Sn5Ge4Si3 in Cm
functional: PET-OMat-S (machine-learned potential)
heat of formation: 0.13 eV atom⁻¹

Ga1 N6 Sc3 Y2 in P3m1
functional: r²SCAN
heat of formation: -1.62 eV atom⁻¹

Li1 Rh1 Se2 in R$\bar{3}$m
functional: PET-OMAD-S (machine-learned potential)
heat of formation: -0.69 eV atom⁻¹

Al1 Fe2 Ge1 in P4/mmm
functional: PBEsol+DMFT
highest long-lived on-site d-electron moment in the paramagnetic (PM) phase: 0.251 μ_B
largest instantaneous d-shell magnetic moment: 1.638 μ_B
ratio of the quasiparticle effective mass to the band mass: 1.432

Mn1 Pt5 in Cmmm, +2% isotropic strain within the (010) plane
functional: PBEsol
volume: 14.9 Å³ per atom

ditungsten nitride in P6$_3$/mmc
functional: BLYP
volume: 12.7 Å³ per atom

C1 Ge1 Si1 in P3m1, at a pressure of 6 GPa
functional: r2SCAN-L
DOS within ~0.2 eV of E$_F$: 0.182 states/eV per atom

C1 Cs1 O3 in R$\bar{3}$c
functional: HSE06
bulk modulus B$_0$: 12 GPa